Relaxed structures from a DFT study of Ni(CO)4 adsorbed on Ni-terminated δ-Ni2Si(100) (axes b < a < c) precovered with 2.9 N(CH3)2 per nm²

They can include metastable forms and reference structures, such as a clean host or a free molecule. Learned potentials proposed many of the starting structures, and made any amorphous part.

A slab (C10H18N3Ni49O4Si24), relaxed in rev-vdW-DF2 with the first 32 atoms held:
108
Lattice="10.2355 0 0 -0.551 10.2207 0 0 0 27.5" pbc="T T F"
Ni 0.311 1.679 6
Ni 7.85 4.234 6
Ni 5.154 6.789 6
Ni 2.457 9.344 6
Ni 4.737 0.949 6.646
Ni 2.041 3.504 6.646
Ni 9.58 6.059 6.646
Ni 6.883 8.614 6.646
Si 9.008 0.055 6.872
Si 6.311 2.61 6.872
Si 3.615 5.165 6.872
Si 0.918 7.72 6.872
Si 2.542 1.332 7.232
Si -0.155 3.887 7.232
Si 7.384 6.443 7.232
Si 4.687 8.998 7.232
Ni 8.507 2.226 7.459
Ni 5.81 4.782 7.459
Ni 3.114 7.337 7.459
Ni 0.417 9.892 7.459
Ni 6.777 0.401 8.104
Ni 4.081 2.956 8.104
Ni 1.384 5.511 8.104
Ni 8.923 8.067 8.104
Ni 0.762 2.154 8.508
Ni 8.3 4.709 8.508
Ni 5.604 7.264 8.508
Ni 2.907 9.819 8.508
Ni 9.268 0.329 9.154
Ni 6.571 2.884 9.154
Ni 3.874 5.439 9.154
Ni 1.178 7.994 9.154
Si 5.004 1.222 9.297
Si 2.283 3.775 9.314
Si 9.813 6.335 9.363
Si 7.163 8.873 9.432
Si 3.368 7.586 9.731
Si 8.749 2.436 9.789
Si 6.053 5.032 9.776
Si 0.621 10.158 9.782
Ni 2.793 1.586 9.894
Ni 4.935 9.247 9.884
Ni 0.083 4.157 9.951
Ni 7.59 6.677 10.037
Ni 9.32 8.486 10.542
Ni 7.166 0.779 10.574
Ni 4.501 3.42 10.561
Ni 1.831 6.012 10.561
Ni 0.416 1.799 11.039
Ni 5.159 6.902 11.041
Ni 2.466 9.327 10.967
Ni 7.937 4.21 11.056
Ni 4.702 0.917 11.509
Ni 2.032 3.505 11.543
Ni 9.543 6.01 11.618
Ni 6.963 8.614 11.733
Si 6.317 2.575 11.972
Si 3.582 5.142 12.044
Si 0.887 7.689 11.977
Si 2.547 1.317 12.215
Ni 8.577 2.061 12.211
Ni 5.795 4.774 12.188
Si 4.772 9.001 12.179
Ni 0.35 9.92 12.165
Si 10.011 3.885 12.404
Si 7.447 6.443 12.471
Ni 3.092 7.347 12.476
Ni 4.099 2.956 12.927
Ni 1.441 5.469 12.917
Si 8.344 10.108 12.947
Ni 6.678 0.519 13.02
Ni 9.108 7.98 12.997
Ni 2.84 9.603 13.435
N 6.557 5.601 13.871
N 0.375 4.28 14.148
H 7.964 4.037 14.191
H 5.266 7.253 14.17
C 2.731 7.782 14.223
H 1.293 2.362 14.268
H 9.508 6.044 14.634
N 8.745 9.237 14.555
H 0.416 10.13 14.65
C 6.547 0.913 14.728
C 4.044 3.183 14.661
C 7.166 4.567 14.724
C 5.583 6.343 14.689
C 0.839 3.113 14.923
H 4.694 5.727 14.882
C 3.407 0.126 15.034
H 6.406 3.834 15.018
H 6.79 8.563 14.953
C -0.109 5.28 15.127
O 2.558 7.406 15.328
C -0.32 9.676 15.325
H -0.028 2.658 15.436
C 7.731 8.728 15.482
H 7.558 5.031 15.642
H 0.753 5.778 15.6
H 1.573 3.42 15.681
H 6.031 6.61 15.659
O 6.533 1.257 15.833
O 4.037 3.412 15.797
H 0.157 8.823 15.838
H 9.551 4.779 15.924
H 8.074 7.779 15.932
H 10.164 0.198 16.087
O 3.396 0.498 16.125
H 7.557 9.448 16.302

A slab (C10H18N3Ni49O4Si24), relaxed in rev-vdW-DF2 with the first 32 atoms held:
108
Lattice="10.2355 0 0 -0.551 10.2207 0 0 0 27.5" pbc="T T F"
Ni 0.311 1.679 6
Ni 7.85 4.234 6
Ni 5.154 6.789 6
Ni 2.457 9.344 6
Ni 4.737 0.949 6.646
Ni 2.041 3.504 6.646
Ni 9.58 6.059 6.646
Ni 6.883 8.614 6.646
Si 9.008 0.055 6.872
Si 6.311 2.61 6.872
Si 3.615 5.165 6.872
Si 0.918 7.72 6.872
Si 2.542 1.332 7.232
Si -0.155 3.887 7.232
Si 7.384 6.443 7.232
Si 4.687 8.998 7.232
Ni 8.507 2.226 7.459
Ni 5.81 4.782 7.459
Ni 3.114 7.337 7.459
Ni 0.417 9.892 7.459
Ni 6.777 0.401 8.104
Ni 4.081 2.956 8.104
Ni 1.384 5.511 8.104
Ni 8.923 8.067 8.104
Ni 0.762 2.154 8.508
Ni 8.3 4.709 8.508
Ni 5.604 7.264 8.508
Ni 2.907 9.819 8.508
Ni 9.268 0.329 9.154
Ni 6.571 2.884 9.154
Ni 3.874 5.439 9.154
Ni 1.178 7.994 9.154
Si 5.007 1.203 9.329
Si 2.265 3.781 9.27
Si 7.142 8.883 9.305
Si 9.843 6.324 9.422
Si 8.726 2.482 9.779
Si 6.038 5.044 9.759
Si 3.316 7.591 9.782
Si 0.682 10.103 9.774
Ni 2.803 1.602 9.852
Ni 7.623 6.683 9.911
Ni 4.95 9.243 9.945
Ni 0.037 4.112 9.999
Ni 7.215 0.871 10.544
Ni 1.739 5.924 10.549
Ni 9.315 8.459 10.528
Ni 4.565 3.407 10.623
Ni 0.365 1.649 11.002
Ni 2.624 9.458 11.019
Ni 7.796 4.319 11.079
Ni 5.133 6.842 11.066
Ni 2.015 3.433 11.48
Ni 6.857 8.594 11.527
Ni 4.779 0.956 11.574
Ni 9.621 6.006 11.714
Si 3.58 5.165 11.783
Si 9.015 0.007 11.991
Si 2.55 1.302 12.133
Ni 0.513 9.712 12.126
Ni 8.462 2.175 12.204
Si 6.241 2.619 12.182
Si 7.41 6.463 12.21
Ni 2.92 7.404 12.229
Si -0.079 3.821 12.383
Si 4.682 8.899 12.385
Ni 5.794 4.862 12.58
Ni 6.79 0.384 12.911
Ni 3.974 2.989 13.009
Ni 1.542 5.35 13.013
Si 0.725 7.497 12.956
Ni 8.81 8.188 12.962
N 9.431 2.909 13.816
H 0.661 1.391 13.95
Ni 3.984 5.814 13.956
N 5.162 9.425 14.111
H 8.037 4.43 14.179
H 3.932 0.332 14.331
C 5.726 5.336 14.414
H 6.773 8.066 14.404
N -0.162 7.899 14.542
C -0.067 1.904 14.587
C 8.508 3.606 14.715
C 1.42 4.877 14.694
H 0.865 9.75 14.657
C 3.868 2.869 14.765
H 9.164 6.037 14.922
H 9.452 1.156 14.966
C 6.076 8.673 14.996
C 4.126 10.048 14.954
H 7.716 2.916 15.054
C 0.353 9.038 15.319
H 0.451 2.367 15.443
O 6.365 5.342 15.407
C 3.48 6.557 15.462
C 9.479 6.927 15.468
H 5.136 0.567 15.627
H 9.041 3.987 15.602
H 3.627 9.282 15.568
H 6.662 9.386 15.603
H 5.511 8.023 15.681
O 1.302 4.527 15.793
H -0.469 9.555 15.841
O 3.797 2.782 15.916
H 8.594 7.37 15.956
H 1.072 8.677 16.075
H -0.038 6.646 16.258
O 3.117 7.011 16.462

A slab (C10H18N3Ni49O4Si24, net moment 0.6 μB), relaxed in rev-vdW-DF2 with the first 32 atoms held:
108
Lattice="10.2355 0 0 -0.551 10.2207 0 0 0 27.5" pbc="T T F"
Ni 0.311 1.679 6
Ni 7.85 4.234 6
Ni 5.154 6.789 6
Ni 2.457 9.344 6
Ni 4.737 0.949 6.646
Ni 2.041 3.504 6.646
Ni 9.58 6.059 6.646
Ni 6.883 8.614 6.646
Si 9.008 0.055 6.872
Si 6.311 2.61 6.872
Si 3.615 5.165 6.872
Si 0.918 7.72 6.872
Si 2.542 1.332 7.232
Si -0.155 3.887 7.232
Si 7.384 6.443 7.232
Si 4.687 8.998 7.232
Ni 8.507 2.226 7.459
Ni 5.81 4.782 7.459
Ni 3.114 7.337 7.459
Ni 0.417 9.892 7.459
Ni 6.777 0.401 8.104
Ni 4.081 2.956 8.104
Ni 1.384 5.511 8.104
Ni 8.923 8.067 8.104
Ni 0.762 2.154 8.508
Ni 8.3 4.709 8.508
Ni 5.604 7.264 8.508
Ni 2.907 9.819 8.508
Ni 9.268 0.329 9.154
Ni 6.571 2.884 9.154
Ni 3.874 5.439 9.154
Ni 1.178 7.994 9.154
Si 2.312 3.77 9.31
Si 9.826 6.342 9.274
Si 4.989 1.228 9.373
Si 7.145 8.874 9.367
Si 3.362 7.601 9.699
Si 8.74 2.47 9.765
Si 6.027 5.042 9.789
Si 0.677 10.137 9.785
Ni 0.109 4.169 9.853
Ni 4.92 9.245 9.919
Ni 2.78 1.581 9.96
Ni 7.619 6.682 9.952
Ni 9.373 8.552 10.538
Ni 7.149 0.783 10.577
Ni 4.524 3.414 10.593
Ni 1.881 6.05 10.656
Ni 0.39 1.749 10.983
Ni 7.891 4.295 10.986
Ni 5.041 6.811 11.075
Ni 2.492 9.23 11.11
Ni 2.008 3.56 11.549
Ni 9.607 6.054 11.499
Ni 4.63 0.902 11.631
Ni 6.823 8.463 11.615
Ni 8.478 2.178 12.115
Si 6.226 2.514 12.075
Si -0.198 3.881 12.132
Si 0.917 7.702 12.15
Si 8.35 10.16 12.072
Si 3.541 5.168 12.174
Si 4.669 8.979 12.212
Si 2.467 1.449 12.341
Ni 5.794 4.752 12.288
Ni 0.349 9.903 12.303
Si 7.519 6.325 12.368
Ni 3.164 7.342 12.831
Ni 8.952 8.04 12.848
Ni 6.786 0.365 13.04
Ni 4.059 3.023 12.962
Ni 1.218 5.515 13.011
N 1.67 0.793 13.856
N 6.887 5.495 13.884
H -0.05 2.039 14.013
H 8.069 3.723 13.982
H 2.87 9.92 14.22
H 5.931 7.319 14.344
C 3.59 4.08 14.553
C 7.555 4.428 14.649
C 3.519 7.598 14.639
C 0.697 1.555 14.655
C 0.783 5.846 14.742
C 2.551 0.057 14.771
N 6.996 0.248 14.847
Ni 2.793 5.78 14.853
C 6.303 6.427 14.855
H 7.981 9.02 14.855
O 3.78 3.045 15.135
H 5.529 1.697 15.244
H 6.792 3.871 15.217
H 1.461 9.421 15.207
H 0.173 0.858 15.329
H 1.213 2.319 15.261
H 8.28 4.863 15.353
H 5.481 5.941 15.402
O -0.03 6.136 15.544
O 3.987 8.312 15.453
H 2.898 0.718 15.581
H 7.079 6.729 15.578
C 7.356 9.602 15.555
C 6.211 1.032 15.776
H 6.8 8.899 16.206
H 8.019 10.192 16.22
H 5.617 0.371 16.438
H 6.873 1.635 16.432
C 2.855 5.809 16.625
O 2.912 5.779 17.773

A slab (C10H18N3Ni49O4Si24, net moment 0.4 μB), relaxed in rev-vdW-DF2 with the first 32 atoms held:
108
Lattice="10.2355 0 0 -0.551 10.2207 0 0 0 27.5" pbc="T T F"
Ni 0.311 1.679 6
Ni 7.85 4.234 6
Ni 5.154 6.789 6
Ni 2.457 9.344 6
Ni 4.737 0.949 6.646
Ni 2.041 3.504 6.646
Ni 9.58 6.059 6.646
Ni 6.883 8.614 6.646
Si 9.008 0.055 6.872
Si 6.311 2.61 6.872
Si 3.615 5.165 6.872
Si 0.918 7.72 6.872
Si 2.542 1.332 7.232
Si -0.155 3.887 7.232
Si 7.384 6.443 7.232
Si 4.687 8.998 7.232
Ni 8.507 2.226 7.459
Ni 5.81 4.782 7.459
Ni 3.114 7.337 7.459
Ni 0.417 9.892 7.459
Ni 6.777 0.401 8.104
Ni 4.081 2.956 8.104
Ni 1.384 5.511 8.104
Ni 8.923 8.067 8.104
Ni 0.762 2.154 8.508
Ni 8.3 4.709 8.508
Ni 5.604 7.264 8.508
Ni 2.907 9.819 8.508
Ni 9.268 0.329 9.154
Ni 6.571 2.884 9.154
Ni 3.874 5.439 9.154
Ni 1.178 7.994 9.154
Si 5.001 1.211 9.341
Si 2.288 3.775 9.303
Si 9.841 6.321 9.341
Si 7.13 8.894 9.351
Si 8.745 2.477 9.77
Si 6.045 5.023 9.772
Si 3.356 7.598 9.761
Si 0.638 10.128 9.788
Ni 2.779 1.582 9.875
Ni 0.093 4.138 9.949
Ni 7.626 6.698 9.88
Ni 4.928 9.259 9.967
Ni 7.225 0.867 10.583
Ni 4.491 3.359 10.585
Ni 1.81 5.999 10.569
Ni 9.306 8.469 10.596
Ni 0.349 1.74 11.021
Ni 7.932 4.29 11.005
Ni 5.211 6.87 11.005
Ni 2.518 9.397 11.01
Ni 2.017 3.48 11.542
Ni 4.695 0.943 11.601
Ni 9.582 6.024 11.606
Ni 6.862 8.598 11.614
Si 3.621 5.155 11.911
Si 6.255 2.58 12.063
Si 0.866 7.656 12.128
Si 8.404 10.215 12.149
Si 2.524 1.329 12.183
Ni 5.83 4.786 12.179
Si 7.417 6.464 12.18
Ni 0.402 9.872 12.176
Ni 8.478 2.205 12.27
Ni 3.091 7.323 12.262
Si -0.14 3.907 12.354
Si 4.707 9.035 12.373
Ni 6.788 0.431 12.928
Ni 1.449 5.495 12.929
Ni 3.971 3.031 13.052
Ni 8.961 8.074 13.085
N 9.362 3.133 13.861
N 3.958 8.237 13.863
H 0.667 1.691 14.136
H 7.827 4.584 14.12
H 5.466 6.759 14.117
H 2.447 9.71 14.136
C 3.102 3.847 14.413
C -0.058 2.265 14.728
C 8.458 3.916 14.72
O 2.225 4.65 14.655
C 4.767 7.353 14.719
C 3.026 8.985 14.723
O 6.296 0.803 14.947
N 9.046 8.026 14.903
H 0.334 6.577 15.034
C 5.485 1.633 15.125
H 2.326 8.28 15.199
H 7.562 9.488 15.167
H 9.52 1.554 15.256
H 7.806 3.227 15.282
H 4.094 6.668 15.26
H 9.041 4.513 15.441
H 0.475 2.877 15.474
H 5.336 7.948 15.456
H 3.581 9.515 15.517
Ni 4.29 2.845 15.625
C -0.292 7.207 15.683
C 8.233 8.86 15.76
H 0.366 7.836 16.319
C 5.158 4.212 16.415
H 9.376 6.551 16.375
H 8.869 9.511 16.397
H 7.624 8.239 16.451
C 3.025 2.026 16.608
O 5.769 5.047 16.92
O 2.246 1.458 17.235

A slab (C10H18N3Ni49O4Si24, net moment 0.4 μB), relaxed in rev-vdW-DF2 with the first 32 atoms held:
108
Lattice="10.2355 0 0 -0.551 10.2207 0 0 0 27.5" pbc="T T F"
Ni 0.311 1.679 6
Ni 7.85 4.234 6
Ni 5.154 6.789 6
Ni 2.457 9.344 6
Ni 4.737 0.949 6.646
Ni 2.041 3.504 6.646
Ni 9.58 6.059 6.646
Ni 6.883 8.614 6.646
Si 9.008 0.055 6.872
Si 6.311 2.61 6.872
Si 3.615 5.165 6.872
Si 0.918 7.72 6.872
Si 2.542 1.332 7.232
Si -0.155 3.887 7.232
Si 7.384 6.443 7.232
Si 4.687 8.998 7.232
Ni 8.507 2.226 7.459
Ni 5.81 4.782 7.459
Ni 3.114 7.337 7.459
Ni 0.417 9.892 7.459
Ni 6.777 0.401 8.104
Ni 4.081 2.956 8.104
Ni 1.384 5.511 8.104
Ni 8.923 8.067 8.104
Ni 0.762 2.154 8.508
Ni 8.3 4.709 8.508
Ni 5.604 7.264 8.508
Ni 2.907 9.819 8.508
Ni 9.268 0.329 9.154
Ni 6.571 2.884 9.154
Ni 3.874 5.439 9.154
Ni 1.178 7.994 9.154
Si 4.996 1.211 9.328
Si 2.289 3.777 9.328
Si 9.841 6.319 9.339
Si 7.129 8.889 9.339
Si 8.755 2.481 9.762
Si 6.04 5.024 9.769
Si 3.355 7.599 9.762
Si 0.642 10.13 9.787
Ni 2.781 1.584 9.878
Ni 7.624 6.696 9.878
Ni 0.098 4.139 9.962
Ni 4.925 9.264 9.962
Ni 7.239 0.855 10.564
Ni 4.471 3.368 10.616
Ni 1.812 5.997 10.563
Ni 9.306 8.471 10.589
Ni 0.368 1.751 11.017
Ni 7.929 4.293 11.003
Ni 5.209 6.871 11.003
Ni 2.525 9.404 11.017
Ni 4.708 0.954 11.589
Ni 2.047 3.475 11.589
Ni 9.571 6.035 11.601
Ni 6.859 8.604 11.601
Si 6.298 2.613 11.932
Si 3.619 5.153 11.932
Si 0.859 7.67 12.121
Si 8.409 10.214 12.122
Si 2.531 1.321 12.187
Ni 5.822 4.793 12.19
Si 7.411 6.471 12.18
Ni 0.403 9.878 12.172
Ni 8.494 2.199 12.259
Ni 3.087 7.322 12.258
Si -0.143 3.912 12.357
Si 4.711 9.012 12.358
Ni 6.783 0.441 12.9
Ni 1.423 5.519 12.9
Ni 8.946 8.09 13.077
Ni 4.037 2.913 13.214
N 9.353 3.131 13.858
N 3.97 8.23 13.859
H 0.664 1.698 14.139
H 7.798 4.564 14.109
H 5.486 6.757 14.11
H 2.453 9.696 14.139
O 5.991 1.075 14.614
C 5.121 1.907 14.562
C 2.977 3.937 14.553
O 2.099 4.761 14.612
C -0.069 2.264 14.728
C 8.432 3.902 14.713
C 4.79 7.353 14.714
C 3.06 8.996 14.728
N 8.962 8.107 14.897
H 0.261 6.678 15.094
H 7.447 9.557 15.093
H 9.508 1.549 15.247
H 2.383 8.298 15.248
H 7.784 3.203 15.268
H 4.127 6.667 15.267
H 9.003 4.506 15.439
H 5.36 7.956 15.441
H 0.458 2.873 15.483
H 3.639 9.555 15.482
Ni 4.053 2.927 15.684
C -0.386 7.312 15.715
C 8.116 8.948 15.715
H 9.271 6.663 16.405
H 0.249 7.961 16.354
H 7.501 8.333 16.404
H 8.728 9.62 16.353
C 2.998 1.819 16.61
C 5.115 4.056 16.576
O 2.318 1.102 17.206
O 5.801 4.782 17.152

A slab (C10H18N3Ni49O4Si24), relaxed in rev-vdW-DF2 with the first 32 atoms held:
108
Lattice="10.2355 0 0 -0.551 10.2207 0 0 0 27.5" pbc="T T F"
Ni 0.311 1.679 6
Ni 7.85 4.234 6
Ni 5.154 6.789 6
Ni 2.457 9.344 6
Ni 4.737 0.949 6.646
Ni 2.041 3.504 6.646
Ni 9.58 6.059 6.646
Ni 6.883 8.614 6.646
Si 9.008 0.055 6.872
Si 6.311 2.61 6.872
Si 3.615 5.165 6.872
Si 0.918 7.72 6.872
Si 2.542 1.332 7.232
Si -0.155 3.887 7.232
Si 7.384 6.443 7.232
Si 4.687 8.998 7.232
Ni 8.507 2.226 7.459
Ni 5.81 4.782 7.459
Ni 3.114 7.337 7.459
Ni 0.417 9.892 7.459
Ni 6.777 0.401 8.104
Ni 4.081 2.956 8.104
Ni 1.384 5.511 8.104
Ni 8.923 8.067 8.104
Ni 0.762 2.154 8.508
Ni 8.3 4.709 8.508
Ni 5.604 7.264 8.508
Ni 2.907 9.819 8.508
Ni 9.268 0.329 9.154
Ni 6.571 2.884 9.154
Ni 3.874 5.439 9.154
Ni 1.178 7.994 9.154
Si 5.005 1.207 9.336
Si 2.288 3.779 9.323
Si 9.838 6.331 9.311
Si 7.136 8.903 9.402
Si 8.745 2.45 9.778
Si 6.044 5.018 9.79
Si 3.348 7.572 9.784
Si 0.621 10.14 9.777
Ni 2.785 1.577 9.871
Ni 0.08 4.154 9.937
Ni 7.614 6.694 9.898
Ni 4.911 9.231 9.966
Ni 7.141 0.847 10.509
Ni 4.483 3.361 10.565
Ni 1.835 5.976 10.587
Ni 9.311 8.463 10.55
Ni 0.393 1.789 11.035
Ni 5.225 6.892 11.022
Ni 2.475 9.37 11.018
Ni 7.916 4.207 11.099
Ni 9.561 6.022 11.532
Ni 4.693 0.886 11.576
Ni 2.01 3.509 11.557
Ni 6.929 8.629 11.667
Si 0.869 7.671 12.099
Ni 0.319 9.909 12.123
Si 2.526 1.323 12.162
Ni 8.531 2.055 12.203
Si 6.293 2.584 12.167
Ni 5.778 4.788 12.16
Si 3.538 5.083 12.162
Si 7.393 6.424 12.204
Si 10.008 3.826 12.327
Ni 3.073 7.28 12.286
Si 4.728 8.965 12.372
Ni 6.726 0.449 12.846
Ni 4.08 2.922 12.932
Si 8.381 10.119 12.881
Ni 1.319 5.49 12.986
Ni 8.999 7.92 13.004
N 3.954 8.187 13.881
N 0.163 4.256 14.103
H 2.553 9.754 14.115
H 5.428 6.681 14.179
H 1.554 2.664 14.319
H 8.828 5.664 14.388
N 8.669 9.262 14.517
C 4.643 7.211 14.737
C 3.094 9.024 14.729
H 0.432 9.918 14.663
H 6.621 8.895 14.775
O 4.167 2.945 14.933
C 0.827 3.223 14.919
C 9.36 4.882 14.944
H 3.913 6.465 15.096
H 0.075 2.519 15.321
H 8.633 4.12 15.284
H 2.365 8.386 15.256
C -0.387 9.599 15.322
C 7.517 9.03 15.392
H 3.704 9.567 15.476
H 5.088 7.712 15.616
H 1.349 3.699 15.767
H 9.831 5.342 15.829
H -0.054 8.725 15.91
H 10.165 0.202 16.025
C 4.325 3.409 15.982
H 7.67 8.13 16.012
H 7.359 9.898 16.063
O 7.109 5.783 17.35
C 6.125 5.2 17.434
Ni 4.568 4.284 17.547
C 3.189 5.44 17.742
O 2.315 6.177 17.834
C 4.632 3.128 18.944
O 4.675 2.395 19.824

A slab (C10H18N3Ni49O4Si24), relaxed in rev-vdW-DF2 with the first 32 atoms held:
108
Lattice="10.2355 0 0 -0.551 10.2207 0 0 0 30" pbc="T T F"
Ni 0.311 1.679 6
Ni 7.85 4.234 6
Ni 5.154 6.789 6
Ni 2.457 9.344 6
Ni 4.737 0.949 6.646
Ni 2.041 3.504 6.646
Ni 9.58 6.059 6.646
Ni 6.883 8.614 6.646
Si 9.008 0.055 6.872
Si 6.311 2.61 6.872
Si 3.615 5.165 6.872
Si 0.918 7.72 6.872
Si 2.542 1.332 7.232
Si -0.155 3.887 7.232
Si 7.384 6.443 7.232
Si 4.687 8.998 7.232
Ni 8.507 2.226 7.459
Ni 5.81 4.782 7.459
Ni 3.114 7.337 7.459
Ni 0.417 9.892 7.459
Ni 6.777 0.401 8.104
Ni 4.081 2.956 8.104
Ni 1.384 5.511 8.104
Ni 8.923 8.067 8.104
Ni 0.762 2.154 8.508
Ni 8.3 4.709 8.508
Ni 5.604 7.264 8.508
Ni 2.907 9.819 8.508
Ni 9.268 0.329 9.154
Ni 6.571 2.884 9.154
Ni 3.874 5.439 9.154
Ni 1.178 7.994 9.154
Si 5.003 1.21 9.347
Si 2.29 3.778 9.334
Si 9.84 6.33 9.312
Si 7.135 8.906 9.406
Si 8.742 2.448 9.784
Si 6.044 5.019 9.797
Si 3.346 7.568 9.788
Si 0.622 10.141 9.777
Ni 2.785 1.577 9.882
Ni 0.078 4.151 9.94
Ni 7.615 6.695 9.894
Ni 4.908 9.231 9.969
Ni 7.134 0.85 10.514
Ni 4.489 3.376 10.532
Ni 9.31 8.46 10.55
Ni 1.84 5.966 10.595
Ni 0.39 1.786 11.036
Ni 5.227 6.887 11.022
Ni 2.474 9.367 11.02
Ni 7.901 4.203 11.108
Ni 9.556 6.016 11.531
Ni 4.694 0.884 11.586
Ni 2.002 3.509 11.568
Ni 6.926 8.625 11.669
Si 0.87 7.667 12.094
Ni 0.317 9.904 12.121
Si 2.522 1.317 12.18
Ni 8.524 2.051 12.205
Si 6.284 2.586 12.232
Ni 5.758 4.78 12.18
Si 3.52 5.066 12.233
Si 7.386 6.416 12.197
Si 10.002 3.82 12.332
Ni 3.077 7.272 12.287
Si 4.727 8.965 12.374
Ni 6.725 0.444 12.86
Ni 4.061 2.905 12.884
Si 8.381 10.114 12.884
Ni 1.299 5.496 13.004
Ni 8.999 7.912 13.002
N 3.961 8.18 13.88
N 0.143 4.25 14.11
H 2.552 9.738 14.118
H 5.469 6.708 14.176
H 1.596 2.715 14.344
H 8.764 5.611 14.382
N 8.674 9.252 14.516
C 4.664 7.21 14.731
C 3.091 9.006 14.729
H 0.438 9.905 14.66
H 6.625 8.89 14.781
C 0.828 3.233 14.93
C 9.319 4.852 14.945
H 3.952 6.438 15.069
H 2.361 8.361 15.245
H 0.097 2.493 15.306
H 8.614 4.072 15.294
C -0.38 9.585 15.319
C 7.525 9.016 15.394
H 3.693 9.546 15.483
O 4.201 2.381 15.577
H 5.085 7.711 15.621
H 1.309 3.72 15.796
H 9.776 5.335 15.826
H -0.047 8.709 15.904
H 10.173 0.186 16.025
H 7.678 8.109 16.005
H 7.374 9.878 16.074
C 4.283 3.157 16.42
O 6.997 5.795 17.379
C 5.994 5.258 17.535
O 2.158 6.282 17.461
C 3.041 5.559 17.579
Ni 4.417 4.394 17.739
C 4.332 3.583 19.355
O 4.26 3.072 20.379

A slab (C6H18N3Ni48Si24), relaxed in rev-vdW-DF2 with the first 32 atoms held:
99
Lattice="10.2355 0 0 -0.551 10.2207 0 0 0 27.5" pbc="T T F"
Ni 0.311 1.679 6
Ni 7.85 4.234 6
Ni 5.154 6.789 6
Ni 2.457 9.344 6
Ni 4.737 0.949 6.646
Ni 2.041 3.504 6.646
Ni 9.58 6.059 6.646
Ni 6.883 8.614 6.646
Si 9.008 0.055 6.872
Si 6.311 2.61 6.872
Si 3.615 5.165 6.872
Si 0.918 7.72 6.872
Si 2.542 1.332 7.232
Si -0.155 3.887 7.232
Si 7.384 6.443 7.232
Si 4.687 8.998 7.232
Ni 8.507 2.226 7.459
Ni 5.81 4.782 7.459
Ni 3.114 7.337 7.459
Ni 0.417 9.892 7.459
Ni 6.777 0.401 8.104
Ni 4.081 2.956 8.104
Ni 1.384 5.511 8.104
Ni 8.923 8.067 8.104
Ni 0.762 2.154 8.508
Ni 8.3 4.709 8.508
Ni 5.604 7.264 8.508
Ni 2.907 9.819 8.508
Ni 9.268 0.329 9.154
Ni 6.571 2.884 9.154
Ni 3.874 5.439 9.154
Ni 1.178 7.994 9.154
Si 4.982 1.233 9.342
Si 7.154 8.874 9.34
Si 2.303 3.773 9.367
Si 9.835 6.335 9.368
Si 8.733 2.465 9.787
Si 6.047 5.038 9.772
Si 3.341 7.577 9.789
Si 0.661 10.141 9.772
Ni 0.082 4.137 9.914
Ni 4.928 9.251 9.871
Ni 2.779 1.588 9.962
Ni 7.627 6.693 9.962
Ni 1.791 5.942 10.53
Ni 7.158 0.803 10.582
Ni 4.522 3.457 10.554
Ni 9.4 8.533 10.554
Ni 0.358 1.69 11.019
Ni 7.86 4.281 11.018
Ni 5.213 6.822 11.02
Ni 2.488 9.406 11.02
Ni 4.709 0.905 11.591
Ni 2.003 3.445 11.616
Ni 9.522 6.018 11.617
Ni 6.842 8.582 11.588
Si 6.245 2.545 12.118
Si 8.399 10.206 12.112
Ni 8.482 2.2 12.167
Si -0.175 3.865 12.232
Ni 3.089 7.312 12.181
Si 4.681 8.988 12.166
Ni 5.756 4.747 12.317
Si 3.519 5.093 12.255
Si 0.851 7.619 12.26
Ni 0.388 9.835 12.317
Si 2.56 1.328 12.383
Si 7.378 6.46 12.384
Ni 4.084 2.939 12.883
Ni 1.342 5.465 12.904
Ni 8.905 8.069 12.882
Ni 6.792 0.41 13.054
N 1.827 0.546 13.891
N 6.636 5.683 13.891
H 0.26 1.959 14.141
H 8.144 4.207 14.141
H 5.125 7.157 14.148
H 2.838 9.348 14.148
C 0.936 1.344 14.749
C 7.482 4.837 14.749
C 5.735 6.47 14.749
C 2.115 9.914 14.749
N 6.829 0.424 14.874
H 7.819 9.221 15.044
H 5.326 1.884 15.079
H 5.058 5.787 15.289
H 1.474 9.196 15.289
H 0.329 0.664 15.369
H 1.528 2.003 15.41
H 6.838 4.184 15.359
H 8.098 5.465 15.419
H 3.211 0.313 15.483
H 6.32 7.052 15.483
C 6.007 1.28 15.698
C 7.188 9.864 15.678
H 8.399 0.298 16.287
H 6.631 1.964 16.313
H 5.399 0.681 16.409
H 6.635 9.22 16.394
